Sr4Mg (space group I4/m) by DFT-r2SCAN => mean Bader basin volume V_Bader of Sr 42.5 Å³, mean Bader basin volume V_Bader of Mg 75.2 Å³